Simulation summary

Task: estimate the r2SCAN meta-GGA result for a (20-1)-oriented surface of monoclinic Pd4AuB in C2/c (remark: on (20−1), with the saddle 0.48 eV below the gas).
Answer: energy barrier for dissociating gaseous H2S on the surface (r²SCAN) 0.00 eV

Task: estimate the r2SCAN meta-GGA result for a (110)-oriented surface of L10 PdHg (remark: on (110), next to Pd).
Answer: energy barrier for dissociating gaseous H2S on the surface (r²SCAN) 0.19 eV, r2SCAN H2S* dissociation barrier 0.62 eV and ETS(H2S dissociation, r²SCAN) 0.189 eV

Q: What does the study of a molecule's splitting in DFT (r2SCAN, on a path from the gas that only a learned potential relaxed) give for a (110)-oriented surface of orthorhombic Fe4Ni5Zn in Pmmm (remark: on (110))?
A: The energy barrier for dissociating gaseous H2S on the surface (r²SCAN) is 0.00 eV.

Q: What does r2SCAN meta-GGA give for the (012) surface of Ni4GeSi3 in P21/m (remark: on (012), with the saddle 0.32 eV below the gas)?
A: The energy barrier for dissociating gaseous H2S on the surface (r²SCAN) is 0.00 eV.

Task: estimate the r2SCAN meta-GGA result for a (012)-oriented surface of monoclinic NiPt3Si4 in P21/m (remark: on (012), with the saddle 0.47 eV below the gas).
Answer: energy barrier for dissociating gaseous H2S on the surface (r²SCAN) 0.00 eV

Q: What does the study of a molecule's splitting in DFT (r2SCAN, on a path from the gas that only a learned potential relaxed) give for a (10-10)-oriented surface of trigonal La2Pt6Al in P-3m1 (remark: on (10−10))?
A: The energy barrier for dissociating gaseous H2S on the surface (r²SCAN) is 0.00 eV.

Task: estimate the the study of a molecule's splitting in DFT (r2SCAN, on a path from the gas that only a learned potential relaxed) result for the (112) surface of NbPd6Zn in P4/mmm (remark: on (112)).
Answer: energy barrier for dissociating gaseous H2S on the surface (r²SCAN) 0.00 eV

Q: What does r2SCAN meta-GGA give for a (100)-oriented surface of tetragonal CaPd5Ge2 in I4/mmm (remark: on (100), with the saddle 0.57 eV below the gas)?
A: The energy barrier for dissociating gaseous H2S on the surface (r²SCAN) is 0.00 eV.